a single Ru adatom on Cu(100) with Al in a quarter of its top layer by PBEsol (remark: the same calculation in r2SCAN+rVV10 missed its lab check on metal adatoms; the added element's arrangement is assumed) -> adsorption energy from the free atom (negative if bound) -4.936 eV
gaseous Ta(NtBu)(NEtMe)⁺, doublet, rearranged, cation of: (tert-butylimido)(ethylmethylamido)tantalum by ωB97X-D3(BJ) -> Hirshfeld charge on the Ta atom 0.77 e, Hirshfeld spin population on the Ta atom 0.99